Crystal, System, Theory, Remark, Result
"free-standing Hf₀.₅Zr₀.₅O₂ slab (parent phase: polar orthorhombic Pca21, orientation: (010), cation layers: 6)", "c as the polar axis, Hf layers alternating with Zr layers, each surface carrying 1 adsorbed H₂O per 27 Å²", PBEsol on r²SCAN+rVV10 geometries, not checked against measurements; sensitive to the arrangement of H, absolute value of the vacuum-level discontinuity across the film 0.01 eV
"m-HfO₂ (1̄11) slab in vacuum (P21/c, 5 cation layers)", "O → NH substitution, 2 per 44 Å² on each side", PBEsol on r²SCAN+rVV10 geometries, not checked against measurements; sensitive to the arrangement of H, absolute value of the vacuum-level discontinuity across the film 0.00 eV
a free-standing (100) film of 6 cation layers cut from monoclinic (P21/c) ZrO2, with 1 H2O taken up on each face per 28 Å² cell, r²SCAN+rVV10, not checked against measurements; sensitive to the arrangement of H, "absolute value of the vacuum-level discontinuity across the film 0.00 eV; IE shift vs. bare film (from bulk Ev, avg. of both faces) -0.87 eV"
"substrate-free TiO₂ film (tetragonal rutile, P42/mnm) with (100) orientation and 6 layers of cations", "(2×2) cell, 1 NH₃(ads)/54 Å² on each side", PBEsol on r²SCAN+rVV10 geometries, not checked against measurements; sensitive to the arrangement of H, absolute value of the vacuum-level discontinuity across the film 0.01 eV